[r2SCAN meta-GGA] amorphous InGaZnO4 (a-InGaZnO4), In atom (with a share of the trapped electrons; neighbours O at 2.19, 2.25 and 2.28 Å; nearest metal In at 2.80 Å; 1.86 Å from the defect) at an O vacancy (charge 0; the missing O was bonded to 2 In and 1 Ga; nearest metals In at 1.9 Å, In at 1.9 Å, Ga at 3.0 Å, In at 3.1 Å and Ga at 3.5 Å) (remark: not checked against measurements; a learned potential made the glass; with the core hole its sign may differ): initial-state contribution to the In 1s binding energy shift from the average over In atoms in the defect-free film = 0.40 eV, initial-state indium 1s core-electron binding energy minus that of the same atom without the defect = 0.15 eV
[detailed balance with unit sticking on r2SCAN+rVV10//rev-vdW-DF2] AlH(CH3)2 adsorbed on Al-terminated θ-CuAl2(001) (remark: the same calculation in rev-vdW-DF2 missed its lab check on binding energies): log10(k_des/s⁻¹) at 200 °C = -0.4, log10(k_des/s⁻¹) at 300 °C = 2.6, log10(k_des/s⁻¹) at 400 °C = 4.7
[r2SCAN with semicore states] amorphous phase of In-Ga-Zn-O with 5:1:6 cation stoichiometry, O atom (bonded to 4 In at 2.07 to 2.28 Å), defect-free quenched configuration #2 (remark: such values missed their lab check; a learned potential made the glass; the sign means little, as η is near 1): C_Q (e²qQ/h) of ¹⁷O = 1.98 MHz
[r2SCAN+rVV10] F2/α-quartz SiO2(0001), geminal silanol density 9.7 nm⁻², molecular adsorbate, areal density 0.70 nm⁻² (remark: at best metastable, as a reacted form is lower in r2SCAN+rVV10): q_ads (Bader, net) = -0.04 e, ΔE_vac on adsorption = 0.01 eV
[HSE06 (relaxed in HSE06)] one added water molecule (whole or as two hydroxyls) in amorphous In-Ga-Zn oxide (In:Ga:Zn = 1:1:4) (remark: a learned potential made the glass; not checked against measurements, and a related check on crystals missed): standard deviation over sites beside voids of the energy as two hydroxyls less that as the whole molecule = 0.62 eV
[DFT (PBEsol)] C diffusion in bulk Rh (remark: the same calculation in r2SCAN missed its lab check): Arrhenius activation energy for diffusion, including any point-defect formation term = 1.82 eV
[r2SCAN meta-GGA] monoclinic ZrO2 (P21/c), Os on Zr's site, net spin 2 μB at charge +2 and 3 μB at charge +1: offset ΔQ of the potential energy curve minima for charge states +2 and +1 = 4.47 amu^½ Å, maximum ionic displacement between the +2 and +1 charge states = 0.47 Å
[PBEsol (partly with r2SCAN force constants) + T-matrix and Boltzmann transport] w-aluminium nitride, O replacing N (O_N), charge +1, defect conc. 1E20 cm-3, w/o free-carrier scattering (remark: the same calculation in r2SCAN missed its lab check on dopants that give free carriers; the defect's scattering is probably a little low): κL (⊥ c, 300 K) = 280 W/m·K, phonon thermal conductivity parallel to the c-axis at room temperature = 254 W/m·K
[r2SCAN meta-GGA] ordered Ga0.125Al0.875N (Cm, No. 8), Mg interstitial (Mg_i), ordered phase of the alloy (remark: this charge state isn't settled): closest magnesium–nitrogen distance, charge state +2 = 2.01 Å, closest magnesium–nitrogen distance, charge state +1 = 2.02 Å, closest magnesium–nitrogen distance, charge state 0 = 2.06 Å, closest magnesium–nitrogen distance, charge state -1 = 1.98 Å, closest magnesium–nitrogen distance, charge state -2 = 2.05 Å
[r2SCAN+rVV10] β-Si3N4(0001) with 6.0 Si-H and 6.0 NH per nm², band of the bend of SiH bonded to three N (the lower in wavenumber of 2 such; 15 modes per cell), cell area 1.5 nm² (remark: not checked against measurements): IR intensity per cell from the dynamic dipole normal to the surface = 67 km/mol
[r2SCAN + T-matrix and Boltzmann transport] zinc-blende boron monophosphide, S replacing P (S_P), charge +1, defect conc. 1E20 cm-3, w/o free-carrier scattering (remark: this method missed its lab check on dopants that give free carriers): lattice thermal conductivity κL at 200 K = 856 W/m·K, lattice thermal conductivity κL at 400 K = 301 W/m·K, lattice thermal conductivity κL at 600 K = 182 W/m·K
[r2SCAN meta-GGA] a Si dangling bond (backed by three O) near the interface of SiO2 on Si0.75Ge0.25(001) strained to Si, 3.6 Å into the amorphous SiO2 from interface 2, Fermi level at the VBM of Si0.75Ge0.25, against H2 molecules (remark: one site in one model; not checked against measurements): formation energy in charge state +1, referenced to the H-passivated site = 2.38 eV, formation energy in charge state 0, referenced to the H-passivated site = 1.88 eV
[r2SCAN+rVV10] H/Si(110) (H-capped everywhere but the reacting site), band of the bend of SiH bonded to Ge and two Si (mixed with the bend of SiH bonded to three Si; 3 modes per cell) at the reacting site before the step SiH2Cl2(g) → SiHCl2* + H* (at two bonded surface atoms (bare Ge and bare Ge)), cell area 1.3 nm²: intensity-weighted band centre (harmonic) = 629 cm-1, ω_harm (D in place of H) = 471 cm-1
[r2SCAN+rVV10] otherwise H-covered 4H-SiC(0001) with bilayer steps, reaction SiHCl3(g) → SiHCl2* + Cl* (dissociative adsorption) at two neighbouring atoms of a step's edge (bare C and bare C), 2.62 nm² cell: new Si-C bond length in the product = 1.93 Å, new Cl-C bond length in the product = 1.83 Å
[PBEsol on r2SCAN geometries] Rh on Ti's site in amorphous Ti47N33O20, mean over sites (remark: not checked against measurements; a learned potential made the glass; some hops don't start from their lowest state; sites were chosen for an easy hop of the host's atom): attractive interaction energy with a neighbouring Ti vacancy (negative if repulsive) = -0.33 eV, Em (hop into adjacent Ti vacancy) = 0.75 eV, difference in vacancy-mediated diffusion activation energy from Ti self-diffusion, taken as barrier difference less vacancy binding energy = 0.03 eV
[HSE06 on r2SCAN geometries] amorphous Ga-Zn mixed oxide with a molar Ga-to-Zn ratio of 5:1, O atom (neighbours Ga at 1.93 Å (which has 5 O), Ga at 1.93 Å (4 O), Ga at 2.00 Å (5 O); 2.69 Å from the defect) at an O vacancy holding one H (charge +1; as H on metal; the missing O was bonded to 3 Ga; nearest metals Ga at 1.8 Å, Ga at 2.2 Å, Ga at 2.4 Å, Ga at 3.3 Å and Ga at 3.5 Å) (remark: such values missed their lab check; a learned potential made the glass): C_Q (e²qQ/h) of ¹⁷O = 5.23 MHz, quadrupole asymmetry parameter η = 0.31
[a collision-limit estimate on CCSD(T)//PBE0-D3(BJ)] gas-phase reaction AlH2Me → AlH2 + Me (remark: not checked against measurements): upper bound on log10(k∞/s⁻¹) at 200 °C = -19.9, upper bound on log10(k∞/s⁻¹) at 300 °C = -13.3, upper bound on log10(k∞/s⁻¹) at 400 °C = -8.7
[optB88-vdW//rev-vdW-DF2] IrCl(CO)3* + AlH3* → Ir(CO)3* + AlH3Cl* on Ir(111) (remark: this method puts whole depositions too far uphill; a bond is so stretched that an adsorbate may be little more than its pieces): energy change of the surface reaction, each species adsorbed on its own = -1.19 eV
[LAK on r2SCAN geometries] amorphous phase of In-Ga-Zn-O with 4:2:3 cation stoichiometry, Zn atom (bonded to 5 O at 1.96 to 2.34 Å), defect-free quenched configuration #2 (remark: such values missed their lab check; a learned potential made the glass): C_Q(⁶⁷Zn) = -14.3 MHz
[r2SCAN meta-GGA] Zn-Si co-doped wurtzite AlN with 8.33% Zn and 8.33% Si on the cation sites, (0001) epitaxial film, -3% biaxial strain, alloy modeled by one Al40Zn4Si4N48 SQS (remark: not checked against measurements): a = 3.012 Å, c lattice parameter = 5.074 Å
[r2SCAN+rVV10] 6-atom Mo cluster on the bare TiC(100) surface, lowest total energy among the structures sampled, no cluster-surface reaction (remark: this method missed its lab check; the program warned about an electronic state): E_(N−1) + E1 − EN (adsorbed clusters and isolated adatom) = 1.97 eV
[HSE06 (relaxed in HSE06)] H2O/2OH defect from one additional water molecule in amorphous In-Ga-Zn-O (cation composition 1:1:2), at a site beside a void where it rests at charge 0 as two hydroxyls, with O bonded to Ga at 1.88 Å, In at 2.18 Å, and O bonded to Zn at 1.99 Å, Ga at 2.06 Å, Zn at 2.09 Å, Fermi level at the conduction band minimum, against water vapour (remark: a learned potential made the glass; not checked against measurements, and a related check on crystals missed; without dispersion; one site in one model): formation energy in charge state 0 = -0.44 eV
[ωB97X-D3(BJ)] reactant complex (RC) for the ligand-exchange reaction AlF3 + SiCl4 → AlClF2 + SiCl3F in the gas phase, multiplicity = 1: ΔS with respect to the free reactants at 298 K and 1 bar = -131.4 J/(mol K), Hirshfeld partial charge summed over the first reactant's atoms = -0.31 e
[PW6B95-D3(BJ)//ωB97X-D3(BJ)] exit-channel complex of the gas-phase TaBr5 + Al(CH3)2Cl → TaBr4Cl + Al(CH3)2Br ligand exchange, multiplicity = 1 (remark: not checked against measurements): enthalpy at 298 K with respect to the infinitely separated reactants = -97.7 kJ mol⁻¹